Cu3Al intermetallic [Pmmn, no. 59] | DFT (r2SCAN) | rigidity modulus 53 GPa | tensile modulus 143 GPa; vs experiment: Cu3Al (bcc, Im-3m): Young's modulus = 81.4 GPa (polycrystal, 873 K)
lithium tantalum oxide (LiTaO2) [R3m, no. 160] | hybrid DFT (HSE06) | E_f -2.44 eV atom⁻¹
Ir4VNb2TaGe4 [I-42m, no. 121] | Meep, on r2SCAN with the gap of HSE06 | wire grid polarizer contrast ratio at 365 nm 57.2 dB | wire-grid transmittance T at λ = 365 nm 59 %
TlCs2Sb3As4 [P212121, no. 19] | r2SCAN+rVV10 | V/N 37.3 Å³ per atom
ScIr(BO3)2 [R-3] | hybrid DFT (HSE06) | theoretical Eg 3.58 eV
sodium yttrium oxide (Na2YO2) [P-3m1, no. 164], (0001) surface | r2SCAN+rVV10 | work function Φ 3.65 eV
copper indium selenide (Cu3In9Se14) [P1, no. 1] | hybrid DFT (HSE06) | theoretical minimum direct band gap 1.63 eV | theoretical Eg (with SOC) 1.55 eV
V4NiB4 [C2/m], (11-2) surface, no spin | DFT (r2SCAN) | surface energy per unit area 3.69 J m⁻²
iron thorium telluride (FeThTe) [F-43m, no. 216], temperature: 300 | Boltzmann equation in PET-OMat, on a structure that the potential relaxed and DFT didn't | average phonon broadening relative to mode frequency at 300 K from the BTE with a machine-learning force field 31.92 %
calcium silver silicide (CaAg2Si2) [I4/mmm, no. 139] | DFT (r2SCAN) | V/N 19.1 Å³ per atom
silver iridium oxide (AgIr3O8) [Cmmm, no. 65], (100) surface | DFT (r2SCAN) | surface energy per unit area 0.99 J m⁻²
tantalum manganese silicide (Ta2Mn3Si) [P63/mmc, no. 194] | DFT (r2SCAN) | ρ_calc 11.39 g/cc | decomposition energy ΔEd (compound minus competing phases) -16 meV/atom | atomisation energy per atom 5.39 eV atom⁻¹ | N(EF) 0.74 per eV per atom
cobalt nickel silicide (CoNiSi4) [P4/mmm, no. 123], (112) surface, nonmagnetic calculation | DFT (r2SCAN) | surface energy per unit area 1.75 J m⁻²
PtSnO4 [P2/m] | DFT (r2SCAN) | rigidity modulus 48 GPa | tensile modulus 119 GPa
copper molybdenum oxide (Cu2MoO4) [P2/c, no. 13], temperature: 300 | Boltzmann equation in r2SCAN+U | κl,avg (300 K, phonon BTE, r2SCAN+U) 3.39 W/m·K | smallest principal value of the lattice thermal conductivity tensor at 300 K from the Boltzmann transport equation with r²SCAN+U 0.93 W/m·K | κL,max/κL,min at 300 K from the r²SCAN+U phonon BTE 7.39 | mean phonon Γ/ω at 300 K (r2SCAN+U BTE) 4.32 % | relative contribution of phonon coherences to the lattice thermal conductivity at 300 K (BTE, r2SCAN+U) 9.86 %
Al2MgGeAs4 [Pmn21, no. 31] | DFT (r2SCAN) | bulk elastic modulus 67 GPa